Computed values

[LDA (SIESTA, on a learned potential's structure, single-ζ)] a Σ3(111) grain boundary in Mo with S for its tight atom: RA product = 1.166 fΩ m²
[LDA (CP2K, unrelaxed, basis: double-ζ polarised)] (20-21) GB in Ru with S inserted in interstice 3: RA product = 0.5473 fΩ m²
[LDA (SIESTA, unrelaxed, minimal basis)] Cu Σ11(113) GB + V_Cu (tight site, 2× cell): RA product = 0.234 fΩ m²
[LDA (SIESTA, unrelaxed, minimal basis)] a (21-30) grain boundary in Ru: RA product = 0.3991 fΩ m²
[LDA (CP2K, on a learned potential's structure, transmission mesh ang: 150)] Σ19(116) grain boundary in Mo (second configuration) with a vacancy at the loose site in a 2-fold supercell: RA product = 0.9051 fΩ m²
[LDA (SIESTA, on a learned potential's structure, single-ζ)] Σ5(310) grain boundary of Cu doped interstitially with S at site 2: RA product = 0.9091 fΩ m²